Calculated properties

PBEsol run on CrB-type NbB (Cmcm), uniaxially strained by +0.5% along [010] finished: near-Fermi-level density of states (DOS, window half-width ≈ 0.2 eV) = 0.240 states/eV per atom, mean Fermi speed = 5.930 10⁵ m/s, Drude ħω_p (rms average over x, y and z) = 4.855 eV, (ρλ)_avg over directions = 14.03 10⁻¹⁶ Ω m², strain energy per atom = 0.434 meV/atom, stress along the uniaxial loading direction (positive for tension) = 2.467 GPa
PBEsol run on NaZnGe (P4/nmm), at the lattice parameters of NaAlGe finished: near-Fermi-level density of states (DOS, window half-width ≈ 0.2 eV) = 0.390 states/eV per atom, Drude ħω_p (rms average over x, y and z) = 4.692 eV, Drude plasma frequency for light polarized in the basal plane = 5.376 eV, free-carrier plasma energy in the c direction = 2.871 eV, (ρλ)_avg over directions = 16.25 10⁻¹⁶ Ω m², in-plane ρ0 × λ (⊥ c) = 13.00 10⁻¹⁶ Ω m²
AM05 run on rock-salt ZnTe finished: near-Fermi-level density of states (DOS, window half-width ≈ 0.4 eV) = 0.452 states/eV per atom
PBEsol run on BaSiF6 (R-3m) finished: K0 = 61 GPa